Calculations on Rh(acac)(CO)2(ads) → Rh(acac)(CO)(ads) + CO(ads) on Rh(111) at a precoverage of 15.9 Zn nm⁻² (1.57 nm² cell, acac: acetylacetonate) with harmonic transition-state theory on RPBE//rev-vdW-DF2 (remark: may be too fast, as any rise to the separated fragments isn't counted) yield a log10 of the fraction of gas-phase collisions with the surface that lead to reaction at 300 °C of -16.9.
Calculations on the reaction MoCp(CO)2(NO)* → Mo(cyclo[CCHCHCHCH])(CO)2(NO)* + H* on Mo(110) precovered with 4.6 NH per nm² (1.75 nm² cell) with harmonic transition-state theory on RPBE//rev-vdW-DF2 (remark: the barrier may be far too high, as the path may not begin at the reactant's lowest pose; may be too fast, as any rise to the separated fragments isn't counted) yield a log10 of the reactive sticking probability at 300 °C, assuming no blocking by the layer of 0.0.